{"formula": "diamond cubic Si", "sg": "Fd-3m", "case": "Pt on Si's site next to Te on Si's site, charge +1, spin 1/2, about Cs symmetry, nucleus: Si with 1 Pt at 2.32 Å and 3 Si at 2.33 to 2.41 Å, 2.32 Å from the atom with the most spin, mean of 2 alike", "xc": "HSE06", "remark": "the isotropic part lacks core polarization", "²⁹Si principal hyperfine coupling constant (smallest in magnitude) [MHz]": -14.1, "²⁹Si hyperfine parameter A2 (principal values ordered by magnitude) [MHz]": -15.8, "²⁹Si A-tensor eigenvalue of greatest magnitude [MHz]": -32.9}
{"formula": "C", "sg": "Fd-3m", "case": "interstitial C, net spin 0 μB at charge 0 and 1 μB at charge -1", "xc": "HSE06", "remark": "the spin is unsure; may be a broken-symmetry spin state", "(0/-) charge transition level above the VBM [eV]": 4.21, "(0/-) charge transition level below the CBM [eV]": 1.08}
{"formula": "free-standing (101) slab of tetragonal (P42/nmc) ZrO2 with 5 cation layers", "case": "planes indexed using lattice constants 3.6, 3.6, 5.2 Å, surface oxygen replaced by NH, 4 on each face of the 45 Å² cell", "xc": "r2SCAN on r2SCAN+rVV10 geometries", "remark": "not checked against measurements; sensitive to the arrangement of H", "absolute value of the vacuum-level discontinuity across the film [eV]": 0.06}
{"formula": "4H-SiC", "sg": "P63mc", "case": "Os on Si's site, 4H polytype, charge +1, spin 1/2, on the quasi-cubic site of Si, about Cs symmetry, nucleus: Si with 4 C at 1.87 to 1.91 Å, 3.11 Å from the atom with the most spin, mean of 4 alike", "xc": "r2SCAN on HSE06 geometries", "remark": "the isotropic part lacks core polarization", "Fermi-contact hyperfine coupling a for silicon-29 [MHz]": -30.9, "²⁹Si anisotropic hyperfine parameter b (with A∥ = a + 2b) [MHz]": -4.02}
{"formula": "an adatom of vanadium on free-standing monolayer 2H-WS2", "xc": "HSE06", "remark": "such sites, shapes and spins missed their lab check", "height of the V atom above the outermost atomic plane (q = +1) [Å]": 1.56, "atomic charge of V by Bader partitioning, total charge +1 [e]": 1.00, "total magnetic moment (spin only) in charge state 0 [μ_B]": 5, "distance from V to the nearest S atom, charge state q = 0 [Å]": 2.31, "height of the V atom above the outermost atomic plane (q = 0) [Å]": 1.34, "atomic charge of V by Bader partitioning, total charge 0 [e]": 0.91}
{"formula": "reaction Ir(MeCp)(cod)* → Ir(cyclo[CCH2CH2CHCHCH2CH2CH])(MeCp)* + H* on Ir(111) precovered with 7.4 O per nm²", "case": "1.61 nm² cell, cod: 1,5-cyclooctadiene", "xc": "harmonic transition-state theory on r2SCAN+rVV10//rev-vdW-DF2", "remark": "the same calculation in rev-vdW-DF2 missed its lab check on clean surfaces' barriers; includes a transfer of charge that depends on the cell, and is probably overstated; may be too fast, as any rise to the separated fragments isn't counted", "lg(k_fwd/s⁻¹) at 200 °C": 2.7, "lg(k_fwd/s⁻¹) at 300 °C": 4.5, "lg(k_fwd/s⁻¹) at 400 °C": 5.7}
{"formula": "gaseous Hf(NHMe)4", "case": "name: tetrakis(methylamido)hafnium", "xc": "binary-encounter-Bethe (BEB) theory on G0W0 levels//ωB97X-D3(BJ)", "remark": "not checked against measurements", "electron-impact ionisation rate coefficient for Maxwellian electrons at kT = 2 eV [m³/s]": 1.3e-15, "electron-impact ionisation rate coefficient for Maxwellian electrons at kT = 3 eV [m³/s]": 8.4e-15, "electron-impact ionisation rate coefficient for Maxwellian electrons at kT = 5 eV [m³/s]": 4.6e-14, "electron-impact ionisation rate coefficient for Maxwellian electrons at kT = 10 eV [m³/s]": 2.2e-13}
{"formula": "free-standing (101) slab of tetragonal (P42/nmc) HfO2 with 6 cation layers", "case": "indexed on a 3.6 × 3.6 × 5.2 Å cell, with 2 H2O taken up on each face, doped with 2 N for O and 1 O vacancy per 45 Å² cell, dopants in the second cation layer at the face with the lower vacuum level before doping", "xc": "r2SCAN+rVV10", "remark": "this method missed its lab check; includes the doped film's leaving its phase", "energy of segregation from the center of the slab (negative if exothermic) [eV per N]": 0.045}
{"formula": "pristine (001) facet of C54-type TiSi2", "case": "Ti atom (bonded to 4 F, and to 2 Si of the surface) of intact adsorbed TiF4, coverage 0.64 × 10¹⁴ cm⁻²", "xc": "r2SCAN on r2SCAN+rVV10 geometries", "remark": "the thin slab distorts; the surface is metastable, as it has a lower form", "atoms-in-molecules (AIM) charge on Ti in the ground state [e]": 2.04, "atoms-in-molecules (AIM) charge on Ti with the core vacancy present and its charge counted [e]": 1.68, "ΔN_Bader of the adsorbate (core-hole state minus ground state, overestimates charge transfer)": 1.24}
{"formula": "wurtzite-type AlN with zinc substituted on 8.33% and hafnium on 8.33% of the cation sites", "case": "(0001) thin film, in-plane biaxial strain +3%, one Al40Zn4Hf4N48 quasirandom supercell, homogeneous ferroelectric switching along the path through the planar h-BN-like configuration", "xc": "r2SCAN", "remark": "the same calculation in r2SCAN+rVV10 missed its lab check; real films switch at far lower fields", "intrinsic coercive field for forward switching, from the steepest slope of the energy path [MV/cm]": 19.2, "ideal coercive field from the steepest point of the switching energy profile, backward [MV/cm]": 19.5}
{"formula": "hafnon (HfSiO4)", "case": "defect pair of a silicon-on-hafnium antisite defect and yttrium incorporated on the hafnium sublattice (Si_Hf–Y_Hf), charge -2, spin 1/2, about C1 symmetry, nucleus: O with 1 Si at 1.60 Å and 1 Hf at 2.13 Å, 2.48 Å from the atom with the most spin", "xc": "HSE06", "¹⁷O HFC principal value Aii (lowest in magnitude) [MHz]": -69.5, "¹⁷O HFC principal value Aii (second largest in magnitude) [MHz]": -69.7, "¹⁷O HFC principal value Aii (greatest in magnitude) [MHz]": -88.7, "core-polarisation term of the isotropic ¹⁷O HFCC [MHz]": 3.92}
{"formula": "Rh", "sg": "Fm-3m", "case": "Ag randomly substituted for Rh, 5.8 defects per 100 lattice sites", "xc": "r2SCAN on PBEsol geometries", "g(EF), electronic density of states per atom at the Fermi level [states/(eV atom)]": 1.2}